DFT results

Q: What does r2SCAN give for BaCu2As2 (space group I4/mmm)?
A: The density is 6.61 g/cm³, the energy above competing phases is 8 meV/atom, the cohesive energy is 3.73 eV/atom and the states at Fermi level is 0.48 per eV per atom.

Q: What does r2SCAN give for NiZn₃ (space group Fm3̄m, No. 225)?
A: The density is 8.41 g/cm³, the energy above competing phases is 73 meV/atom, the cohesive energy is 2.40 eV/atom and the states at Fermi level is 0.31 per eV per atom.

Q: What does r2SCAN give for HgCd3Te2Se2 (space group C2/m)?
A: The density is 6.34 g/cm³, the energy above competing phases is 132 meV/atom and the cohesive energy is 2.10 eV/atom.

Q: What does r2SCAN give for Rb₃PdH₅ (space group P4/mbm, No. 127)?
A: The density is 3.40 g/cm³, the energy above competing phases is -1 meV/atom and the cohesive energy is 2.33 eV/atom.

Q: What does PBEsol give for ReBe₂B (space group P3̄m1, No. 164)?
A: The density is 9.43 g/cm³ and the states at Fermi level is 0.38 per eV per atom.

Q: What does r2SCAN+rVV10 give for Zn₂SeCl₂ (space group P4̄m2, No. 115)?
A: The density is 4.04 g/cm³, the energy above competing phases is 17 meV/atom and the cohesive energy is 2.91 eV/atom.

Q: What does r2SCAN give for LiScPd₂ (space group Fm3̄m, No. 225)?
A: The density is 6.99 g/cm³, the cohesive energy is 4.17 eV/atom and the states at Fermi level is 0.446 per eV per atom.

Q: What does r2SCAN+rVV10 give for Nb₂Te (space group P4/nmm, No. 129)?
A: The density is 8.03 g/cm³, the energy above competing phases is 3 meV/atom, the cohesive energy is 5.70 eV/atom and the states at Fermi level is 0.74 per eV per atom.

Task: estimate the r2SCAN+U result for Li₂NiCrO₄ (space group P2/m, No. 10).
Answer: density 4.55 g/cm³, energy above competing phases 30 meV/atom and states at Fermi level 0.31 per eV per atom

Task: estimate the r2SCAN result for Ba8CaTe3O18 (space group P21/c).
Answer: density 6.28 g/cm³, energy above competing phases 8 meV/atom and cohesive energy 5.08 eV/atom

Q: What does r2SCAN give for Ba3SiS (space group Pm-3m)?
A: The density is 3.75 g/cm³, the energy above competing phases is 354 meV/atom, the cohesive energy is 3.63 eV/atom and the states at Fermi level is 0.05 per eV per atom.

Q: What does r2SCAN+rVV10 give for K2PtH6 (space group Fm-3m)?
A: The density is 3.58 g/cm³, the energy above competing phases is -108 meV/atom and the cohesive energy is 2.92 eV/atom.

Task: estimate the r2SCAN result for Zr₄Ti₃GeO₁₆ (space group P1, No. 1).
Answer: density 5.37 g/cm³ and cohesive energy 6.92 eV/atom

Q: What does r2SCAN give for CaIrAl (space group Cmcm, No. 63)?
A: The density is 7.21 g/cm³, the energy above competing phases is 27 meV/atom, the cohesive energy is 4.99 eV/atom and the states at Fermi level is 0.42 per eV per atom.

Q: What does r2SCAN give for MgPt2Al4 (space group R-3m)?
A: The density is 7.76 g/cm³, the energy above competing phases is 13 meV/atom, the cohesive energy is 4.76 eV/atom and the states at Fermi level is 0.25 per eV per atom.

When SrSi (Cmcm) is measured, the density is 3.49 g/cm³ (X-ray).
Task: estimate the r2SCAN result for CrB-type SrSi.
Answer: density 3.47 g/cm³ and states at Fermi level 0.28 per eV per atom

Task: estimate the r2SCAN+rVV10 result for TaO2(ClO2) (space group Cc).
Answer: density 5.49 g/cm³, energy above competing phases 229 meV/atom and cohesive energy 5.16 eV/atom

Task: estimate the r2SCAN result for YPtSi (space group I4₁md, No. 109).
Answer: density 8.62 g/cm³, energy above competing phases 13 meV/atom, cohesive energy 6.10 eV/atom and states at Fermi level 0.52 per eV per atom

Task: estimate the r2SCAN result for SrSn₂N₂ (space group R3m, No. 160).
Answer: density 5.94 g/cm³ and cohesive energy 3.83 eV/atom

Q: What does r2SCAN+D4 give for ordered Ge₀.₅Si₀.₅S₂ (space group P4̄2c, No. 112)?
A: The density is 2.94 g/cm³ and the energy above competing phases is 34 meV/atom.

Q: What does PBEsol give for Pd₂Cu₃Hg₄In (space group P4/mmm, No. 123)?
A: The density is 13.48 g/cm³ and the states at Fermi level is 0.31 per eV per atom.

Q: What does r2SCAN give for TiMoC2 (space group P63/mmc)?
A: The density is 6.91 g/cm³, the energy above competing phases is -19 meV/atom, the cohesive energy is 7.01 eV/atom and the states at Fermi level is 0.08 per eV per atom.

Experimentally, LuVO4 (zircon type, I41/amd) has a density of 6.23 g/cm³.
Q: What does r2SCAN give for scheelite LuVO₄?
A: The density is 7.09 g/cm³, the energy above competing phases is 21 meV/atom and the cohesive energy is 6.62 eV/atom.

Task: estimate the r2SCAN result for Sc3Ti2N5 (space group I4/mmm).
Answer: density 4.73 g/cm³, energy above competing phases 22 meV/atom, cohesive energy 6.61 eV/atom and states at Fermi level 0.19 per eV per atom

Task: estimate the r2SCAN+rVV10 result for Li₃Sn₂Cl₇ (space group P1, No. 1).
Answer: density 3.25 g/cm³, energy above competing phases 18 meV/atom and cohesive energy 3.40 eV/atom

Task: estimate the r2SCAN+rVV10 result for HgGaAlTe₄ (space group I4̄, No. 82).
Answer: density 5.98 g/cm³ and cohesive energy 2.90 eV/atom

In the lab, BeB2 (phase not stated) shows a density of 2.42 g/cm³ (pycnometry).
Task: estimate the r2SCAN result for BeB₂ (space group P6₃mc, No. 186).
Answer: density 2.22 g/cm³, cohesive energy 5.44 eV/atom and states at Fermi level 0.079 per eV per atom

Task: estimate the r2SCAN result for Ca₄Al₈TeSe₁₅ (space group P2, No. 3).
Answer: density 3.87 g/cm³ and cohesive energy 4.13 eV/atom

Task: estimate the r2SCAN+rVV10 result for K₂MgBr₄ (space group I4/mmm, No. 139).
Answer: density 3.15 g/cm³, energy above competing phases 37 meV/atom and cohesive energy 3.21 eV/atom

Q: What does r2SCAN+rVV10 give for Bi₂Mn₂Te₅ (space group P3̄m1, No. 164)?
A: The density is 7.10 g/cm³, the energy above competing phases is 23 meV/atom and the cohesive energy is 3.10 eV/atom.

Q: What does r2SCAN give for ordered Ba₀.₈₇₅Sr₀.₁₂₅ (space group Cmmm, No. 65)?
A: The density is 3.41 g/cm³ and the cohesive energy is 2.00 eV/atom.

Q: What does r2SCAN give for Zr₈Ti₂Sb₇ (space group Pnnm, No. 58)?
A: The density is 7.55 g/cm³, the energy above competing phases is 12 meV/atom, the cohesive energy is 5.05 eV/atom and the states at Fermi level is 0.60 per eV per atom.